Simulation summary

Crystal, Space group, Method, Result
CaLiAs, Pnma, r2SCAN+rVV10, ΔH_f -1.24 eV per atom
SnSc3(10-11) surface, P6_3/mmc, r2SCAN, γ_surf 1.34 J/m^2